θ-Al2O3 (space group C2/m), F on O's site next to N on O's site, charge -1, spin 1/2, on the O site with 3 Al at a mean 1.83 Å and the O site with 4 Al at a mean 1.93 Å, about C1 symmetry, nucleus: F with 2 Al at 1.82 to 1.89 Å, part of the defect, 1.82 Å from the atom with the most spin
functional: HSE06
remark: this charge is never the stable one; in a test radical the isotropic part was over 25% off the all-electron value
isotropic part of the fluorine-19 hyperfine coupling: 993 MHz
¹⁹F dipolar hyperfine coupling T (A∥ = A_iso + 2T): 53.1 MHz

GaN, (F_N + F_N) complex, charge +1, spin 1/2, about C1 symmetry, nucleus: F with 2 Ga at 1.94 to 2.02 Å and 1 F at 2.22 Å, part of the defect, 4.18 Å from the atom with the most spin
functional: HSE06
remark: this charge is never the stable one; rough, as it's sensitive to the k-mesh; in a test radical the isotropic part was over 25% off the all-electron value
isotropic part of the fluorine-19 hyperfine coupling: 3.89 MHz
¹⁹F dipolar hyperfine coupling T (A∥ = A_iso + 2T): 0.76 MHz

ZrSiO4 (space group I41/amd), F on O's site next to a vacancy of O, charge -2, spin 1/2, about Cs symmetry, nucleus: F with 2 Zr at 2.08 to 2.26 Å, part of the defect, 4.32 Å from the atom with the most spin
functional: r²SCAN on HSE06 geometries
remark: in a test radical the isotropic part was over 25% off the all-electron value
isotropic part of the fluorine-19 hyperfine coupling: -43.0 MHz
¹⁹F dipolar hyperfine coupling T (A∥ = A_iso + 2T): -3.82 MHz